compound	space group	system	theory	remark	result
C14H8N2	P21	at 3 GPa	rVV10	doubtful: two programs disagree under rVV10	hole eff. mass (directional harmonic avg.) 1.820 m0
tetragonal TiIr	-	-	N12	-	DOS within ~0.2 eV of E_F 1.028 states/eV per atom; average Fermi velocity 4.122 10⁵ m/s
PtNi4	I4/m	-	BLYP	-	DOS within ~0.2 eV of E_F 1.462 states/eV per atom; degree of spin polarisation around E_F -74.19 %; largest single-site spin moment (m_max) 0.643 μ_B
Tl2MnSiTe4	I-42m	-	MACE-MPA-0 (machine-learned potential)	-	bulk elastic modulus 24 GPa
ordered FeS0.25Te0.75	P4mm	+1.5% equibiaxial strain in (001)	HSE06 hybrid DFT	-	largest single-site spin moment (m_max) 2.961 μ_B
CsPbCoH6	Cm	-	HSE06 hybrid DFT	doubtful	hole eff. mass (directional harmonic avg.) 1.305 m0
C2H5NO2	P21	under an applied pressure of 4 GPa	PET-MAD-S 1.6+D3(BJ) (machine-learned potential)	-	H − H(P31) -1.00 meV atom⁻¹
K2Au	P6/mmm	lattice parameters set to K2Cu values	GGA-PBEsol	-	c44 1.22 GPa
CsK2TlCl4	P2/m	-	WC	-	hole eff. mass (directional harmonic avg.) 1.742 m0
In3Ga2N2As3	Cm	-	r2SCAN meta-GGA	-	E_form -0.18 eV atom⁻¹
HfVS2Se2	P-3m1	-	rVV10	-	DOS within ~0.2 eV of E_F 0.318 states/eV per atom; degree of spin polarisation around E_F 74.45 %; largest single-site spin moment (m_max) 1.186 μ_B; MAE per unit volume (positive for easy-axis anisotropy) -0.514 MJ/m³; orbital magnetic moment of the most magnetic element -0.015 μ_B
Y2Pt4PbGa	P-3m1	-	OFR2	-	computed bandgap energy 0.00 eV
Hf3PAs	Cmcm	-	r2SCAN meta-GGA	-	V/N 19.4 A^3/atom
Y4SeS2	R-3m	-	DFT-LDA	-	V/N 22.5 A^3/atom
CuBrI	Cmc21	under an applied pressure of 4 GPa	DFT-LDA	-	V/N 22.0 A^3/atom
SrP6	Fddd	under an applied pressure of 2 GPa	HSE06 hybrid DFT	-	computed bandgap energy 0.00 eV
VSb3S8	R-3m	-	PBEsol+SOC	-	computed bandgap energy 0.00 eV
Sc5YN6	P4/mmm	-	r2SCAN meta-GGA	-	ρ_calc 4.563 g/cm³; mean nearest-neighbour (NN) spacing 2.233 Å; a-axis lattice constant 3.248 Å; unit-cell edge length c 13.72 Å; average Y-site bond length (6 nearest neighbors) 2.335 Å
L12 Fe3Pt	Pm-3m	+1.5% [110] uniaxial strain	MACE-MPA-0 (machine-learned potential)	-	E(ε) − E(0) 0.734 meV atom⁻¹; σ (uniaxial, tension positive) 1.002 GPa
Ta2MnCuPt12	I4/mmm	+1% biaxial strain in the (001) plane	r2SCAN meta-GGA	-	DOS within ~0.4 eV of E_F 0.574 states/eV per atom; degree of spin polarisation around E_F 4.51 %; largest single-site spin moment (m_max) 4.164 μ_B
PdPtLiZn	I4/mmm	-	vdW-DF2	-	DOS within ~0.2 eV of E_F 0.222 states/eV per atom
ordered Mg0.4Zn0.6S0.2Se0.8	R3m	under biaxial strain of +3% in the (10-10) plane, other dimensions fixed	PET-MAD-S 1.6 (machine-learned potential)	-	E(ε) − E(0) 16.82 meV atom⁻¹; mean in-plane stress (negative in compression) 3.581 GPa
Ag2F3	P4/mmm	-	PET-MAD-S 1.6 (machine-learned potential)	-	V/N 17.4 A^3/atom
Zr4Ti3Al5V4	I4mm	on the lattice of Zr4Ti3Mn5V4	r2SCAN meta-GGA	-	DOS within ~0.4 eV of E_F 1.044 states/eV per atom